Computed values

Formula & System & Theory & Remark & Result \\
\hline
Ru(0001) (clean surface) & TiBr4 adsorbed on a full inhibitor layer of aniline (bound by aniline → C6H6N* + ½ H2; 1.9 per nm²), 1.57 nm² surface unit cell & transition-state theory on r2SCAN+rVV10 & not checked against measurements; with estimated vibrations & Arrhenius desorption activation energy of the intact molecule at 400 °C 1.50 eV; log10 of the frequency factor for molecular desorption in s⁻¹ at 400 °C 17.5; log10 of the first-order rate constant for molecular desorption in s⁻¹ at 250 °C 3.0; log10 of the first-order rate constant for molecular desorption in s⁻¹ at 400 °C 6.3; log10 of the first-order rate constant for molecular desorption in s⁻¹ at 550 °C 8.3 \\
amorphous HfO$_2$ film surface with an areal OH density of 6.7/nm² & reaction O-[C4H12NSi]* + Hf(OiPr)4 → O-Hf(OiPr)3* + [C4H12NSi]OiPr (Hf(OiPr)4 = tetraisopropoxohafnium) at a full inhibitor layer of bis(dimethylamino)dimethylsilane (bound by SiMe2(NMe2)2 + H* → SiC4H12N* + C2H7N; 1.7 per nm²), less one molecule per cell,, supercell area 1.19 nm², p$_{gas}$ = 10 Pa & transition-state theory on rev-vdW-DF2//r2SCAN+rVV10 & not checked against measurements; crowded by its periodic images; one patch of a glass that a learned potential made; with estimated vibrations & log k (base 10, k in s⁻¹) for the surface reaction from the adsorbed state at 250 °C -1.5 \\